First-principles data

1. Ag2AlGaS4 in I-4: HLE17 electron effective mass 0.28 m_e
2. cubic GaNbO4 in F-43m: HSE06 electron effective mass 0.77 m_e
3. tetragonal Rb2Mg2SbBi in P4mm: optPBE-vdW electron effective mass 0.09 m_e
4. monoclinic HgPb2Cl4 in C2/m: rev-vdW-DF2 electron effective mass 0.31 m_e
5. monoclinic CdZn3S2Se2 in Pm: HISS electron effective mass 0.18 m_e
6. tetragonal NaZnCdGaO4 in I-4: r²SCAN+rVV10 (remark: doubtful: it relaxed to a cell whose proportions differ from the given one's by over 8%) electron effective mass 0.24 m_e
7. trigonal CaTlSbCl6 in P312: r2SCAN electron effective mass 1.23 m_e
8. FrKCl2 in R-3m: r2SCAN electron effective mass 0.41 m_e
9. tetragonal BeMgCd2Te4 in P-42m: TASK electron effective mass 0.19 m_e
10. orthorhombic Y3BiO7 in Cmcm: AK13 electron effective mass 0.95 m_e
11. monoclinic Ga2AlP2Sb in Cm: TASK electron effective mass 0.26 m_e
12. CaCd2ZnTe4 in R3m: BEEF-vdW electron effective mass 0.11 m_e